Computed values

Ag3Cu3Sn2 [Pm]
functional: PET-OMAD-S (machine-learned potential)
atomic volume: 16 A^3/atom

C15 MgZn2, -3% biaxial strain in the (001) plane, other dimensions held
functional: DFT (PBEsol)
mean density of states in a window of roughly ±0.2 eV centred on EF: 0.221 states/eV per atom
average in-plane normal stress (+ tensile, − compressive): -6.395 GPa

TiMoN2 [P-6m2], -3% biaxial strain in the (10-10) plane
functional: PET-OMat-S (machine-learned potential)
strain energy: 39.48 meV/atom
average in-plane normal stress (+ tensile, − compressive): -22.65 GPa

Al4Te2SeS [Cm]
functional: HSE06@PBE
calculated minimum direct band gap: 1.802 eV